Computed values

When S_I in TlBr2I (P6_3/mmc) (1/8 substitution) is calculated with DFT (r2SCAN), the substitution energy is 1.92 eV.
When the (11-20) surface of intermetallic BaPdZn2 (R3m) (slab thickness = 6.6 Å) is calculated with DFT (r2SCAN), the work function is 2.86 eV.